First-principles data

According to CHGNet 0.3.0 (machine-learned potential), tetragonal Ti4CrN4 (I4/m) has a volume of 10.3 Å³/atom.
According to r²SCAN, cubic Li6PO5F (F-43m) has a volume of 10.2 Å³/atom.
According to rev-vdW-DF2, rhombohedral SrBi2S4 (R3m) (ordered, space group R3m, 10% unlike pairs) has a volume of 26.0 Å³/atom.
At the PET-OMat-S (machine-learned potential) level, orthorhombic Ti3Pt2Cu2Al (Pmm2) shows a volume of 15.1 Å³/atom.